Calculations on BaMo3N6 [P6322] with r²SCAN yield a contrast of the reflectance between polarisations at 555 nm of 14 points. With r²SCAN, we obtain for KNb3S6 [P6322] (wavelength: 555, thickness: 200) a contrast of the reflectance between polarisations at 555 nm of 18 points. Calculations on Ba5Ac2Nb16O40 [Pm] (wavelength: 555, thickness: 200) with r²SCAN yield a contrast of the reflectance between polarisations at 555 nm of 11 points. With PBEsol, we obtain for CuY₂O₂ [I4/mmm] (wavelength: 555, thickness: 200) a contrast of the reflectance between polarisations at 555 nm of 3 points.